Bi2CaS4 (C2/m, no. 12) was studied in r2SCAN, where its one-third of the trace of the high-frequency dielectric tensor equals 6.719 and its long-wavelength index of refraction (isotropic average) equals 2.592. RhNbGe (F-43m, no. 216) (uniaxial strain ∥ [110]: +1.5%) was studied in PBEsol (remark: doubtful), where its one-third of the trace of the high-frequency dielectric tensor equals 22.86 and its long-wavelength index of refraction (isotropic average) equals 4.781. SnC (P42/mnm, no. 136) was studied in r2SCAN (remark: doubtful), where its one-third of the trace of the high-frequency dielectric tensor equals 8.880 and its long-wavelength index of refraction (isotropic average) equals 2.980. AuRbCsAs (Ama2, no. 40) was studied in EV93, where its one-third of the trace of the high-frequency dielectric tensor equals 6.251 and its long-wavelength index of refraction (isotropic average) equals 2.500.